Crystal & Case & Functional & Remark & Result \\
\hline
*CHC(C)OH → *CHC(C)O + *H over Ir(211) & - & RPBE//rev-vdW-DF2 & not checked against measurements & reaction energy E$_{rxn}$, non-interacting separate adsorbates -0.15 eV \\
*SiCl$_{4}$ → *SiCl$_{3}$ + *Cl on the Co/Si-terminated CoSi$_{2}$(110) facet & - & optB88-vdW//rev-vdW-DF2 & not checked against measurements & reaction energy E$_{rxn}$, non-interacting separate adsorbates -0.89 eV \\
otherwise H-terminated Si(001)-(2×1) & reaction Cl* + H* → HCl(g) (recombinative desorption) at neighbouring atoms of two dimers in one row (Si-Cl and C-H), surface cell area 2.36 nm² & r²SCAN+rVV10 & not checked against measurements; other bonds change too; the surface rearranged as it relaxed & energy of reaction to the separated products 3.59 eV; energy change of reaction up to the adsorbed products 3.33 eV; product desorption energy 0.26 eV \\
loss of one Cl atom from adsorbed MoCl$_{4}$ to the surface, forming MoCl$_{3}$* and Cl*, on Si-terminated Mo$_{3}$Si(110) & - & rev-vdW-DF2 & this method puts whole depositions too far uphill & reaction energy E$_{rxn}$, non-interacting separate adsorbates -0.46 eV \\
dissociation of adsorbed CHCCHC into 2 adsorbed CHC on Ru(10-11) & - & r²SCAN+rVV10//rev-vdW-DF2 & not checked against measurements & reaction energy E$_{rxn}$, non-interacting separate adsorbates -0.38 eV \\
the reaction HCN* → CN* + H* on Al/Ir-terminated IrAl(110) & - & r²SCAN+rVV10//rev-vdW-DF2 & not checked against measurements & reaction energy E$_{rxn}$, non-interacting separate adsorbates -0.39 eV \\
*Al(CH$_{3}$)$_{2}$F → *Al(CH$_{3}$)$_{2}$ + *F over Mo(321) & - & rev-vdW-DF2 & this method puts whole depositions too far uphill & reaction energy E$_{rxn}$, non-interacting separate adsorbates -0.28 eV \\
the reaction BC* → B* + C* on Ni-terminated δ-Ni2Si(100) (axes b < a < c) & - & rev-vdW-DF2 & not checked against measurements & reaction energy E$_{rxn}$, non-interacting separate adsorbates 0.64 eV \\
the reaction SiCl2CH3* → CH3* + SiCl2* on Si-terminated hexagonal MoSi2(10-11) & - & r²SCAN+rVV10//rev-vdW-DF2 & not checked against measurements & reaction energy E$_{rxn}$, non-interacting separate adsorbates -0.45 eV \\
reaction CCHC* → CHC* + C* on Rh(111) precovered with 4.0 CO per nm² & 1.01 nm² surface supercell & optB88-vdW//rev-vdW-DF2 & not checked against measurements & reaction energy E$_{rxn}$, non-interacting separate adsorbates 0.24 eV \\
reaction O2* → 2 O* on Ni/Si-terminated NiSi(010) (axes b < a < c) & - & optB88-vdW//rev-vdW-DF2 & not checked against measurements & reaction energy E$_{rxn}$, non-interacting separate adsorbates -4.12 eV \\
reaction H2* → 2 H* on Al-terminated RuAl(100) precovered with 7.4 Al per nm² & 1.07 nm² surface supercell & rev-vdW-DF2 & not checked against measurements; a stray imaginary mode, so a lower structure may lie near & reaction energy E$_{rxn}$, non-interacting separate adsorbates 0.09 eV \\
loss of one N atom from adsorbed CH$_{3}$N to the surface, forming CH$_{3}$* and N*, on Al-terminated Al$_{3}$Ti(110) & - & optB88-vdW//rev-vdW-DF2 & not checked against measurements & reaction energy E$_{rxn}$, non-interacting separate adsorbates 0.05 eV \\
hydrogenated amorphous silicon carbide (SiC:H) with 42% H (modelled as Si40C44H60) & reaction Si-CH3 + NH3 → Si-NH2 + CH4 of one molecule with one Si-CH3 bond, at one 1.86 Å bond picked for a low product, with the attacked Si bonded to 4 C, and the leaving C to 3 H and 1 Si at angles of 107°, 113° and 114° to the bond & rev-vdW-DF2 on r²SCAN+rVV10 geometries & the same calculation in r2SCAN+rVV10 missed its lab check on reaction energies; the glass is a bond-switching model & E(reacted glass) + E(gas-phase by-product) − E(pristine glass) − E(gas-phase reactant) -0.77 eV \\
otherwise clean GaAs(110) & reaction CH3* + H* → CH4(g) (recombinative desorption) at two top atoms that surface each other across a trough (Ga-CH3 and As-H), 1.35 nm² cell & r²SCAN+rVV10 & not checked against measurements & energy of reaction to the separated products -0.57 eV; energy change of reaction up to the adsorbed products -0.75 eV; product desorption energy 0.18 eV \\
surface decomposition of AlCl3I* to AlCl2I* + Cl* on the Al termination of Al3Ta(110) & - & r²SCAN+rVV10//rev-vdW-DF2 & this method puts whole depositions too far uphill & reaction energy E$_{rxn}$, non-interacting separate adsorbates -0.89 eV \\
a-Si$_{3}$N$_{4}$ surface bearing 4.3 NH$_{2}$ groups and 4.3 NH groups per nm² & reaction N-H* + Ru(EtCp)2 → N-Ru(EtCp)* + EtCpH (Ru(EtCp)2 = bis(ethylcyclopentadienyl)ruthenium) at a full inhibitor layer of pivalic acid (bound by tBuCOOH + NH2* → C5H9O2* + NH3; 3.4 per nm²), less one molecule per cell,, 1.16 nm² surface unit cell & rev-vdW-DF2//r²SCAN+rVV10 & not checked against measurements; its edge-sharing tetrahedra may be unusually reactive; one patch of a glass that a learned potential made; the slab has a lower form & reaction energy before product desorption, relative to the separated reactants 2.89 eV; ΔE$_{r}$ for non-interacting reactants going to non-interacting products 2.37 eV \\
reaction cyclo[C(CH2CH3)CH2CH2CHCH]* → EtCpH* + H* on Al/Ni-terminated NiAl(110) & EtCpH: 1-ethylcyclopentadiene & r²SCAN+rVV10//rev-vdW-DF2 & not checked against measurements & reaction energy E$_{rxn}$, non-interacting separate adsorbates -0.20 eV \\
bare a-HfO$_{2}$ & ligand transfer O* + NbCl5 → O-NbCl4* + Cl*, which hands Cl to a top Hf atom (originally bonded to 5 O), surface unit cell of 1.19 nm² & HSE06-D3(BJ)//r²SCAN+rVV10 & not checked against measurements; one patch of a glass that a learned potential made; the ligand ends on another atom & energy change of reaction from isolated reactants to product, best site found -4.22 eV \\
the reaction SiH4* + I* → SiH3* + HI* on Cu(111) & - & r²SCAN+rVV10//rev-vdW-DF2 & not checked against measurements & reaction energy E$_{rxn}$, non-interacting separate adsorbates 1.41 eV \\
the reaction Al(Me-amd)Cl* → AlCl* + Me-amd* on Al/Rh-terminated RhAl(110) & Me-amd: N,N'-dimethylacetamidinate & rev-vdW-DF2 & this method puts whole depositions too far uphill & reaction energy E$_{rxn}$, non-interacting separate adsorbates 0.24 eV \\
loss of one H atom from adsorbed HN(CH$_{3}$)$_{2}$ to the surface, forming N(CH$_{3}$)$_{2}$* and H*, on Si-terminated TaSi$_{2}$(10-12) & - & RPBE//rev-vdW-DF2 & not checked against measurements & reaction energy E$_{rxn}$, non-interacting separate adsorbates -0.09 eV \\
the reaction Ti(CH3NCH2)(N(CH3)2)* → Ti(N(CH3)2)* + CH3NCH2* on N/Ti-terminated TiN(100) & - & r²SCAN+rVV10//rev-vdW-DF2 & this method puts whole depositions too far uphill & reaction energy E$_{rxn}$, non-interacting separate adsorbates 2.29 eV \\
reaction step Ta(NH)F$_{2}$(ad) → Ta(HF)NF(ad) over ε-TaN(10-11) with nitrogen termination & - & rev-vdW-DF2 & this method puts whole depositions too far uphill & reaction energy E$_{rxn}$, non-interacting separate adsorbates 1.78 eV \\